Computed values

With HSE06 (partly with r²SCAN force constants) + T-matrix, we obtain for Mg in an interstitial position (Mg_i) in monoclinic hafnium oxide (in the q = +2 charge state) (remark: not checked against measurements; the defect's scattering is probably a little low; a charged defect's resonance can depend on the cell's size; the host's anharmonic force constants fit less well than usual) a lowest resonance frequency of phonon scattering from scattering phase shifts, sharp and broad resonances alike of 2.6 THz.